N on O's site in amorphous InGaZnO4, at an O site originally bonded to Ga at 1.81 Å, Zn at 2.00 Å, In at 2.10 Å; HSE06 (relaxed in HSE06) (remark: a learned potential made the glass; not checked against measurements, and a related check on crystals missed; one site in one model); effective correlation energy U: -0.07 eV